First-principles data

compound  symmetry  theory  result
CoAgCu2  Pmm2  EAM (force field)  arithmetic mean of the Voigt and Reuss shear moduli 26.36 GPa; Hill Young's modulus EH 73.87 GPa; Poisson's ratio (Voigt–Reuss–Hill average) 0.401; vL (polycrystal) 4.170 km s⁻¹; polycrystalline shear wave velocity 1.695 km s⁻¹; elastic Debye temperature θD 241.2 K
Al4As6BGa  P3m1, no. 156  r2SCAN meta-GGA  arithmetic mean of the Voigt and Reuss shear moduli 47.59 GPa; Hill Young's modulus EH 119.1 GPa; single-crystal elastic constant C11 144.9 GPa; single-crystal elastic constant C12 48.88 GPa; single-crystal elastic constant C13 39.58 GPa